Task: estimate the DFT (r2SCAN) result for Ge at the Σ11 (113)[1-10] symmetric tilt grain boundary in fcc Rh (one solute atom per 0.84 nm²) (remark: this method missed its lab check).
Answer: impurity segregation energy from substitutional solution in bulk rhodium, energetically most favourable site (negative if bound) -0.30 eV